Computed values

Calculations on an In atom (bonded to 5 O; 3.34 Å from the defect) at an O vacancy holding one H (charge +1; as H on metal; the missing O was bonded to 3 In; nearest metals In at 1.7 Å, In at 2.0 Å, In at 3.3 Å, Zn at 3.5 Å and In at 3.6 Å) in amorphous ternary oxide containing indium and zinc in a mole ratio of 2 to 1 with r²SCAN (remark: not checked against measurements; a learned potential made the glass; includes a lasting rearrangement of the glass; without the cell's charged background, about 0.2 eV higher per unit of positive charge; with the core hole its sign may differ) yield an initial-state indium 1s core-electron binding energy minus its mean value in the film without defects of -0.06 eV and an initial-state In 1s core-level binding energy shift relative to the same atom in the defect-free structure of 0.08 eV. Calculations on an In atom (bonded to 5 O; 3.82 Å from the defect) at an O vacancy (charge +2; the missing O was bonded to 1 In and 2 Zn; nearest metals Zn at 2.0 Å, Zn at 2.1 Å, In at 2.3 Å, Zn at 3.2 Å and In at 3.6 Å) in amorphous In-Zn oxide (In:Zn = 5:1) with r²SCAN (remark: not checked against measurements; a learned potential made the glass; without the cell's charged background, about 0.2 eV higher per unit of positive charge; with the core hole its sign may differ) yield an initial-state indium 1s core-electron binding energy minus its mean value in the film without defects of 0.08 eV and an initial-state In 1s core-level binding energy shift relative to the same atom in the defect-free structure of 0.08 eV.